First-principles data

| Formula | Space group | System | Theory | Remark | Result |
|---|---|---|---|---|---|
| single Y atom on suspended h-BN monolayer with a tetravacancy centred on one N whose 6 edge atoms are substituted by O | - | - | r2SCAN+rVV10 | this method missed its lab check | maximum binding energy over all sites, relative to the free atom (positive = bound) 2.05 eV; transition-state energy for penetration relative to the free atom -1.84 eV; relative energy of the deepest site (zero: Y atom in its bulk) 2.28 eV; relative energy of the pass-through transition state (zero: Y atom in its bulk) 2.49 eV; ΔE_min (ref. adatom on pristine sheet) -1.44 eV; energy relative to an adatom on the pristine sheet at the transition state for passing through -1.23 eV |
| cyclo[CH(Si)CHCHCHCH] adsorbed on Sc/Si-terminated ScSi(010) (axes c < a < b) | - | - | rev-vdW-DF2 | some starts fell apart, so it may be short-lived | shortest Si(adsorbate)–Si(surface) bond length 2.33 Å; minimum adsorbate–surface Si–Sc distance 2.72 Å; minimum adsorbate–surface C–Sc distance 2.80 Å; d(Si–C) in the adsorbate 2.01 Å; d_max(C-C) within the adsorbate 1.48 Å |
| cubic diamond (C) | - | point defect Mg_C, charge 0, spin 1, about C3v symmetry, nucleus: C with 4 C at 1.54 to 1.56 Å, 2.53 Å from the atom with the most spin, mean of 3 alike | HSE06 hybrid DFT | - | ¹³C isotropic hyperfine parameter a_iso 3.32 MHz; ¹³C anisotropic hyperfine parameter b (A∥ = a + 2b) -0.63 MHz; Voronoi spin population of the atom 0.011 electrons; s-orbital spin population in the atom's PAW sphere 0.001 electrons; site-projected net spin of p character (PAW sphere) 0.008 electrons |
| gas-phase dissociative ionization e⁻ + Si(SiMe3)Cl3 → SiCl3 + SiMe3⁺ + 2 e⁻ | - | - | PBE0-D3(BJ)//ωB97X-D3(BJ) | not checked against measurements | thermochemical threshold at 0 K 9.71 eV |
| Ru | P63/mmc | freestanding nanowire (growth direction [0001], diameter 0.8 nm), 16 atoms/cell, 300 K, I ∥ wire axis | PBEsol on rescaled r2SCAN geometries | not checked against measurements | conductance in the ballistic limit 5.84 G₀; G_ballistic/A 0.901 ×10¹⁵ S/m²; Sharvin conductance per unit area relative to the bulk value 0.532; electrical conductivity normalized to the bulk value for the same constant relaxation time 0.191; max(Gup, G_down)/G_total in the ballistic limit 50 % |
| hydrogen adatom on fluorine-precovered iridium (111) (13.6 × 10¹⁴ F atoms/cm²) | - | lateral cell area: 1.03 nm² | rev-vdW-DF2 | - | minimum adsorbate–surface H–Ir distance 1.60 Å |
| ring scission on Mo(321) (*cyclo[SiSiSi] → *SiSiSi) | - | - | optB88-vdW//rev-vdW-DF2 | not checked against measurements; an adsorbate's atoms are at most weakly bonded to each other | reaction energy with each species adsorbed separately -1.44 eV |
| an O vacancy near the interface of amorphous Al2O3 on amorphous InGa3Zn2O8 | - | 2.0 Å into the amorphous Al2O3 from interface 1, total charge +1, reaction: H in the O vacancy → the vacancy + H on a nearby anion | r2SCAN meta-GGA | one path at one site in one model; the products have a lower arrangement; only H's modes are counted; not checked against measurements | change in forward barrier height due to zero-point energy, for hydrogen -0.077 eV; zero-point energy contribution to the forward reaction barrier for deuterium -0.055 eV; zero-point energy correction to the reverse barrier for hydrogen -0.158 eV; ΔE_ZPE,rev (D) -0.112 eV; reaction-energy shift from zero-point motion for ¹H 0.081 eV; change in reaction energy due to zero-point energy, deuterated 0.057 eV |
| 2H-WSe2 | P63/mmc | interstitial Ta | HSE06 hybrid DFT | a lower state may be missing; a charge may not be stable; a further charge may be stable; this method missed its lab check | lowest charge state that is stable -2 e |
| low-density a-InGaZnO4 (ρ = 5.24 g/cm³) | - | O atom (bonded to 1 In, 1 Ga and 1 Zn; 3.83 Å from the defect) at an O vacancy holding two H (charge +2; as one H on metal and a hydroxyl; the missing O was bonded to 2 In and 2 Zn; nearest metals In at 2.0 Å, In at 2.2 Å, Zn at 2.2 Å, Zn at 2.3 Å and Ga at 3.4 Å) | r2SCAN meta-GGA | not checked against measurements; a learned potential made the glass; without the cell's charged background, about 0.2 eV higher per unit of positive charge; with the core hole its sign may differ | O 1s binding energy shift without final-state effects, relative to the O average in the defect-free film 0.37 eV; initial-state contribution to the O 1s binding energy shift, referenced to the same atom with no defect present 0.07 eV |
| solution reaction HF + Sb(OH)2(OSb(OH)2) → SbF(OH)2 + Sb(OH)3 (solvent: water) | - | undissociated species, c = 1 mol/L, pure H2O as implicit solvent only | ωB97M-V/C-PCM//B3LYP-D4 | checked against only a few measurements | ΔrG(25 °C) -29.0 kJ/mol |
| dangling bond on an N atom bonded to two Si atoms close to the interface of nitrided SiO2 with Si(001) | - | 1.9 Å into the amorphous SiO2 from interface 2, total charge +1, reaction: N-H → bare N + H in a nearby bond | HISS + transition-state theory with a kT/h prefactor | one path at one site in one model; a carrier stays in the bands, so the reacting atoms have another charge; not checked against measurements | log₁₀ of the forward reaction rate (s⁻¹) including zero-point energy at 125 °C -39.0; log₁₀ of the forward reaction rate (s⁻¹) including zero-point energy at 400 °C -17.6; zero-point-corrected log10 of the reverse reaction rate in s⁻¹ at 125 °C 1.0; zero-point-corrected log10 of the reverse reaction rate in s⁻¹ at 400 °C 6.1 |
| free-standing (111) slab of polar orthorhombic (Pca21) ZrO2 with 3 cation layers | - | P ∥ c, 4 H2O(ads) per face, 46 Å² cell | r2SCAN+rVV10 | not checked against measurements | ECoN in cation layer 1 (numbered from the positive face of the polarization) 6.4; ECoN in cation layer 2 (numbered from the positive face of the polarization) 6.4; ECoN in cation layer 3 (numbered from the positive face of the polarization) 6.5 |
| Au | - | vanadium at a substitutional site | r2SCAN meta-GGA | a doubtful electronic state; the same calculation in PBEsol missed its lab check | principal value of the isotropic elastic dipole tensor, P (positive = expansive) -1.5 eV |
| bare RuAl(110) surface | - | O atom (bonded to C, and to Al of the surface) of intact adsorbed COS, at a coverage of 1.00/nm² | r2SCAN ΔSCF on r2SCAN+rVV10 geometries | its lab check passed, but had no case like this; at best metastable, as a reacted form is lower | EB(O 1s) (EF = 0, calibrated to one experimental line) 530.35 eV |
| wurtzite Al0.67Sc0.33N with Ge on 18.8% of the cation sites and compensating vacancies on 6.25% of the cation sites | - | stress-free, one quasi-random Al20Sc16Ge9N48 cell, uniform polarization reversal through the layered hexagonal structure | r2SCAN meta-GGA | the same calculation in r2SCAN+rVV10 missed its lab check; real films switch at far lower fields | intrinsic switching field from the maximum slope of the energy path, forward 16.6 MV/cm; ideal coercive field from the steepest point of the switching energy profile, backward 19.0 MV/cm |
| gaseous WOF4(OMe2) | - | name: (dimethyl ether)tetrafluorooxotungsten | ωB97M-V//ωB97X-D3(BJ) | - | W 5d weight in the excess-electron MO of the relaxed anion 71 %; F 2p weight in the excess-electron MO of the relaxed anion 23 %; residual weight of the relaxed anion's extra-electron orbital after projecting out the occupied free-atom shells 6 %; root-mean-square orbital radius r_rms of the excess electron (relaxed anion) 1.3 Å |
| V atom occupying an Ta site in amorphous Ta36Si14N50 | - | averaged over sites | PBEsol on r2SCAN geometries | not checked against measurements; a learned potential made the glass; only 1 site gave a value | E_sub (vs. bulk V and bulk Ta) -0.15 eV |
| M-phase (P21/c) Hf0.5Zr0.5O2 (001) film with 6 layers of metal ions and vacuum on both sides | - | 3 H2O adsorbed on each side of the slab per 27 Å² cell, alternating Hf and Zr cation planes | r2SCAN+rVV10 | not checked against measurements; some molecules are loosely bound and turn easily; sensitive to the arrangement of H; the k-mesh can miss a band edge | electron affinity χ referenced to the bulk CBM on the side with the higher vacuum level 1.65 eV; E_vac − E_CBM(bulk) at the face with the lower vacuum level 1.40 eV |
| gas-phase dissociation Hf(NMe2)3(OiPr)⁻ → Hf(NMe2)3⁻ + OiPr | - | - | ωB97M-V//ωB97X-D3(BJ) | not checked against measurements; the ion is at best metastable | energy of dissociation at 0 K 4.62 eV |
| monoclinic HfO2 | P21/c | point defect Ni_i, charge -1, spin 1/2, about C1 symmetry, nucleus: Hf with 7 O at 2.04 to 2.29 Å, 4.24 Å from the atom with the most spin | r2SCAN on HSE06 geometries | this charge is never the stable one | Voronoi spin population of the atom 0.028 electrons |
| gas-phase dissociative ionization e⁻ + Ni(OH)(acac) → Ni(acac)⁺ + OH + 2 e⁻ | - | acac: acetylacetonato | B2GP-PLYP-D3(BJ)//ωB97X-D3(BJ) | not checked against measurements | thermochemical threshold at 0 K 10.78 eV |
| ZnCl⁺ + O2CH + 2e⁻ channel in electron ionization of gas-phase ZnCl(O2CH) | - | - | CCSD(T)//ωB97X-D3(BJ) | not checked against measurements | thermochemical threshold at 0 K 13.61 eV |
| Hf2Cd | I4/mmm | r2SCAN-relaxed structure | r2SCAN meta-GGA | - | vF (Fermi-surface average) 4.83 ×10⁵ m/s |